First-principles data

Crystal  System  Theory  Remark  H_rel (298 K, separated reactants as zero) [kJ mol⁻¹]
intermediate in the gas-phase formation of WH(O)F3 and AlH2F from WOF4 and AlH3 via ligand exchange  singlet, with both the old and the new bonds  ωB97M-V//ωB97X-D3(BJ) (ωB97X-V for some structures)  not checked against measurements  -127.7
post-reaction complex for the gas-phase ligand metathesis SiHCl3 + AlH(CH3)2 → SiH2Cl2 + Al(CH3)2Cl  singlet  ωB97M-V//ωB97X-D3(BJ)  not checked against measurements  -110.3
the reactant complex of the gas-phase reaction HF + Si(O)(OSiH3)2 → SiF(OH)(OSiH3)2  singlet; second reactant: a molecular model of a silanone, which is an Si=O; surface modeled: silica  PW6B95-D3(BJ)//ωB97X-D3(BJ)  not checked against measurements  -55.1
the reactant complex of the gas-phase reaction HfCl4 + Si(O)(OSiH3)2 → Hf(OSiCl(OSiH3)2)Cl3  singlet; second reactant: a molecular model of a silanone, which is an Si=O; surface modeled: silica  PBE0-D3(BJ)//ωB97X-D3(BJ)  not checked against measurements  -97.2
reactant complex of the gas-phase reaction Ru(chd)(CO)2 + B(OH)(OSiH3)2 → RuH(OB(OSiH3)2)(chd)(CO)2  singlet; second reactant: a molecular model of boron's hydroxyl; surface modeled: silica; chd: 1,3-cyclohexadiene  PW6B95-D3(BJ)//ωB97X-D3(BJ)  not checked against measurements  -55.0
product complex of the gas-phase reaction Hf(CH3O)(MeCp)2(CH3) + B(OH)(OSiH3)2 → Hf(OB(OSiH3)2)(MeCp)2(CH3) + CH3OH  singlet; second reactant: a molecular model of boron's hydroxyl; surface modeled: silica  PW6B95-D3(BJ)//ωB97X-D3(BJ)  not checked against measurements  -57.2
reactant complex of the gas-phase ligand exchange Si(CH3)3(N(CH3)2) + SiH2Cl2 → SiCl(CH3)2(N(CH3)2) + SiH2ClCH3  singlet  PW6B95-D3(BJ)//ωB97X-D3(BJ)  not checked against measurements  -23.2
the reactant complex of the gas-phase ligand exchange AlF3 + AlH(CH3)2 → AlHF2 + Al(CH3)2F  singlet  ωB97M-V//ωB97X-D3(BJ)  not checked against measurements  -157.4
product complex for the gas-phase silylation reaction GaF3 + Si2H6 → Ga(SiH3)F2 + SiH3F  singlet  r2SCAN-D4//ωB97X-D3(BJ)  not checked against measurements  -138.2
pre-reactive complex for Al(CH3)3 + Si(OH)(OSiH3)3 → Al(OSi(OSiH3)3)(CH3)2 + CH4 (gas phase)  singlet; second reactant: a molecular model of a lone silanol; surface modeled: silica  ωB97M-V//ωB97X-D3(BJ)  not checked against measurements  -75.3
the reactant complex of the gas-phase ligand exchange Al(CH3CH(CH3)O)(CH3)2 + Zn(C2H5)2 → Al(CH3CH(CH3)O)(C2H5)(CH3) + Zn(C2H5)(CH3)  singlet  r2SCAN-D4//ωB97X-D3(BJ)  not checked against measurements  -90.4
an intermediate of the gas-phase ligand exchange Mo(N(CH3)2)4 + SiH2Cl2 → Mo(N(CH3)2)3Cl + SiH2ClN(CH3)2  singlet, with both the old and the new bonds, off the path  PBE0-D3(BJ)//ωB97X-D3(BJ)  not checked against measurements  -23.2
reaction intermediate along the gas-phase insertion pathway from MoO2I2 and SiF2 to MoO2(SiF2I)I  singlet, with both the old and the new bonds  r2SCAN-D4//ωB97X-D3(BJ)  not checked against measurements  -81.6
reactant complex of the gas-phase abstraction Cu(acac)2 + H → Cu(CH3C(O)CHC(CH2)O)(acac) + H2  triplet; acac: acetylacetonate  ωB97M-V//ωB97X-D3(BJ)  not checked against measurements  0.5
product complex of the gas-phase reaction HF + Si(OH)3(Si(OH)3) → SiH(OH)3 + SiF(OH)3  singlet; second reactant: a molecular model of an oxygen vacancy, which is an Si-Si bond; surface modeled: silica  r2SCAN-D4//ωB97X-D3(BJ)  not checked against measurements  -223.8
reactant complex of the gas-phase reaction HfCpCl3 + HOSiH2OSiH2OH → Hf(OSiH2OSiH2OH)CpCl2 + HCl  singlet; second reactant: a molecular model of a pair of neighbouring silanols; surface modeled: silica  PW6B95-D3(BJ)//ωB97X-D3(BJ)  not checked against measurements  -98.3
encounter complex in the gas-phase protolytic reaction of IrCl3 with CH3OH yielding Ir(CH3O)Cl2 and HCl  triplet  PW6B95-D3(BJ)//ωB97X-D3(BJ)  not checked against measurements; strong spin-orbit coupling is left out  -115.9
intermediate in the gas-phase formation of TiHBr3 and AlH2Br from TiBr4 and AlH3 via ligand exchange  singlet, with both the old and the new bonds  ωB97M-V//ωB97X-D3(BJ)  not checked against measurements  -73.2
initial complex formed by MoBr4 and Si2H6 en route to Mo(SiH3)Br3 and SiH3Br via gas-phase silylation  triplet  r2SCAN-D4//ωB97X-D3(BJ)  not checked against measurements  -2.9
post-reaction complex for the gas-phase ligand metathesis SiF4 + Al(CH3)2Cl → SiClF3 + Al(CH3)2F  singlet  ωB97M-V//ωB97X-D3(BJ)  not checked against measurements  1.1
reactant complex of the gas-phase ligand exchange Ir(acac)(CO)2 + AlH3 → IrH(CO)2 + AlH2(acac)  singlet; acac: acetylacetonate  PW6B95-D3(BJ)//ωB97X-D3(BJ)  not checked against measurements  -70.9
post-reaction complex for the gas-phase ligand metathesis NbCl5 + Al(C2H5)3 → Nb(C2H5)Cl4 + Al(C2H5)2Cl  singlet  PW6B95-D3(BJ)//ωB97X-D3(BJ)  not checked against measurements  -145.8
intermediate in the gas-phase formation of CuH2I from CuI and H2 via oxidative addition  singlet, with both the old and the new bonds  PBE0-D3(BJ)//ωB97X-D3(BJ)  not checked against measurements  -58.3
the product complex of the gas-phase protolysis Cu(hfac)(vtms) + HCl → Cu(vtms)Cl + Hhfac  singlet; Hhfac: hexafluoroacetylacetone (enol), hfac: hexafluoroacetylacetonate, vtms: vinyltrimethylsilane, SiC5H12  PW6B95-D3(BJ)//ωB97X-D3(BJ)  not checked against measurements  -22.6
pre-reaction complex of the gas-phase reaction MoOCl4 + SiH(OSiH3)3 → MoH(O)Cl3 + SiCl(OSiH3)3  singlet; second reactant: a molecular model of a hydride; surface modeled: silica  PW6B95-D3(BJ)//ωB97X-D3(BJ)  not checked against measurements  -51.3
the reactant complex of the gas-phase ligand exchange MoO2Br2 + BH3 → MoH(O)2Br + BH2Br  singlet  PW6B95-D3(BJ)//ωB97X-D3(BJ)  not checked against measurements  -89.4
intermediate in the gas-phase formation of TiHBr3 and BH2Br from TiBr4 and BH3 via ligand exchange  singlet, with both the old and the new bonds  ωB97M-V//ωB97X-D3(BJ)  not checked against measurements  -59.0
precursor complex in the gas-phase ligand metathesis of RuOF4 with AlH3 giving RuH(O)F3 and AlH2F  singlet  r2SCAN-D4//ωB97X-D3(BJ)  not checked against measurements  -57.0
reactant-side complex (gas-phase addition, MoOCl3 + CH3OH → Mo(CH3O)(OH)Cl3)  doublet  ωB97M-V//ωB97X-D3(BJ)  not checked against measurements  -102.0
post-reaction complex for the gas-phase ligand metathesis Pt(CH2CHCH2)2 + SiH2Cl2 → Pt(CH2CHCH2)Cl + SiH2ClCH2CHCH2  singlet  PBE0-D3(BJ)//ωB97X-D3(BJ)  not checked against measurements  -43.0
the product complex of the gas-phase abstraction MoBr4 + SiH3 → MoBr3 + SiH3Br  quartet  PBE0-D3(BJ)//ωB97X-D3(BJ)  not checked against measurements  -122.7
intermediate of the gas-phase ligand exchange Al(N(CH3)2)3 + Al(CH3)3 → Al(N(CH3)2)2(CH3) + Al(N(CH3)2)(CH3)2  singlet, with both the old and the new bonds  PBE0-D3(BJ)//ωB97X-D3(BJ)  not checked against measurements  -151.9